DFT results

## strontium lanthanum palladium arsenide (SrLaPd<sub>2</sub>As<sub>2</sub>) (space group P-3m1, No. 164), (11-20) surface plane, film thickness 8.6 Å
HSE06 results
E<sub>vac</sub> − E<sub>F</sub>: 4.03 eV

## chromium hafnium carbide (Cr<sub>2</sub>Hf<sub>2</sub>C<sub>3</sub>) (space group C2/m, No. 12), (001) surface plane, film thickness 14.5 Å
r²SCAN results
remark: doubtful
E<sub>vac</sub> − E<sub>F</sub>: 4.00 eV

## intermetallic Mg<sub>2</sub>Pt<sub>3</sub>Al (space group Cmmm, No. 65), (010) surface plane, film thickness 18.5 Å
v2-sregTM results
E<sub>vac</sub> − E<sub>F</sub>: 4.56 eV

## intermetallic Au<sub>2</sub>Zn<sub>2</sub>Al (space group Cmc2<sub>1</sub>, No. 36), (010) surface plane, film thickness 13.7 Å
PBEsol results
E<sub>vac</sub> − E<sub>F</sub>: 4.50 eV

## intermetallic Y<sub>4</sub>RuNi<sub>3</sub> (space group P4/mmm, No. 123), (110) surface plane, film thickness 4.7 Å
HSE06 results
E<sub>vac</sub> − E<sub>F</sub>: 2.94 eV

## Hf2GaN (space group R-3m), (11-20) surface, 4.8 Å film
PBEsol results
E<sub>vac</sub> − E<sub>F</sub>: 3.50 eV

## intermetallic Zr<sub>3</sub>NiCu<sub>2</sub>Al<sub>3</sub> (space group P-62m, No. 189), (10-10) surface plane, film thickness 22.5 Å
HSE06 results
E<sub>vac</sub> − E<sub>F</sub>: 3.27 eV

## copper gallium germanide (CuGaGe) (space group F-43m, No. 216), (110) surface plane, film thickness 6.1 Å
HISS+SOC results
E<sub>vac</sub> − E<sub>F</sub>: 4.72 eV

## intermetallic SrMg<sub>2</sub>Pt (space group Cmcm, No. 63), (001) surface plane, film thickness 16.2 Å
HSE06 results
E<sub>vac</sub> − E<sub>F</sub>: 3.15 eV

## intermetallic Rh<sub>2</sub>Co<sub>5</sub> (space group R-3m, No. 166), (11-20) surface plane, film thickness 6.4 Å
r²SCAN results
E<sub>vac</sub> − E<sub>F</sub>: 4.46 eV

## intermetallic V<sub>8</sub>Mo (space group I4/mmm, No. 139), (101) surface plane, film thickness 11.3 Å
r²SCAN results
E<sub>vac</sub> − E<sub>F</sub>: 3.88 eV

## intermetallic Mg<sub>3</sub>ZrPt<sub>2</sub> (space group Pmc2<sub>1</sub>, No. 26), (110) surface plane, film thickness 3.7 Å
r²SCAN results
E<sub>vac</sub> − E<sub>F</sub>: 3.83 eV